La2ZrRh4Ge3 in P-4m2 by DFT-r2SCAN → formation energy per atom -1.0 eV/atom
Ti3RhIrIn3 in P-6 by DFT-r2SCAN → formation energy per atom -0.6 eV/atom
Ca4AsBr5 in C2/m by r2SCAN+rVV10 → formation energy per atom -2.1 eV/atom
Zr4AuGaN2 in P-6m2 by DFT-r2SCAN → formation energy per atom -1.2 eV/atom
La4PTe2S in P2/m by r2SCAN+rVV10 → formation energy per atom -2.0 eV/atom
SrEuCd2Pb2 in P3m1 by DFT-r2SCAN → formation energy per atom -0.6 eV/atom
Fe3RhPt12 in P4/mmm by DFT-r2SCAN → formation energy per atom -0.2 eV/atom
HfV2Mo in Immm by DFT-r2SCAN → formation energy per atom 0.0 eV/atom